DFT results

## monoclinic CsInSe3 (No. 9)
hybrid DFT (HSE06) results
avg. NN distance at the In site (4 neighbors): 2.595 Å